Computed values

GGA-PBEsol gives HfTi2GeO8 [Cmmm] a median energy of the optical transitions of 6.301 eV.
GGA-PBEsol gives the (10-10) facet of BaMgAu [P-62m, hexagonal] (thickness t = 14.0 Å) a work function of 2.33 eV.
WC predicts that the (10-11) surface of V4Cr2Mn3 [P-3m1] (12.6 Å film) has a density of states within about 0.2 eV of the Fermi level of 0.860 states/eV per atom.
PET-OMat-S+D3(BJ) (machine-learned potential) predicts that a neutral Ca interstitial in CaH2O2 [P-3m1] (45-atom cell, from the pure elements) has a formation energy of -0.02 eV.
r²SCAN predicts that Ca2Rh3As [R-3m] has a lattice constant a of 5.526 Å and a lattice constant c of 11.91 Å.
r²SCAN predicts that ordered LaP0.2As0.8 [Immm, orthorhombic] has a formation energy of -1.84 eV per atom.
GGA-PBEsol gives AgLiMnAsTe4 [I-4, tetragonal] a density of 5.271 g/cm³, a mean distance to the nearest neighbour of 2.638 Å, a lattice constant a of 6.325 Å, a lattice constant c of 11.89 Å, a mean distance from Li to its 4 nearest neighbours of 2.701 Å and a mean distance from Mn to its 4 nearest neighbours of 2.590 Å.
HSE gives In substituting for Ta in C15 TaV2 [Fd-3m] (1 in 8) a density of states within about 0.4 eV of the Fermi level of 0.691 states/eV per atom.
TM gives MgCdCu3Si [P63mc, hexagonal] (remark: doubtful: it includes the strain energy of another functional's geometry) a formation energy of -0.17 eV per atom.
HSE predicts that a (10-10)-oriented film of SrLa2Cu6 (~13 Å thick ({11-20} of the parent hexagonal lattice), outermost Cu replaced by Ni) has a density of states within about 0.2 eV of the Fermi level of 0.312 states/eV per atom.
HSE gives the point defect I_Se in Ba2AuSe [Cmcm, orthorhombic] (substituted fraction x = 1/8) a density of states within about 0.4 eV of the Fermi level of 0.557 states/eV per atom.
N12 gives the point defect Ga_Si (site 3 of 5) in Ge2Si5 [C2/m, monoclinic] (substituted fraction x = 1/30) a calculated widest gap near the Fermi level of 0.617 eV and a calculated gap between filled and empty levels of 0.000 eV.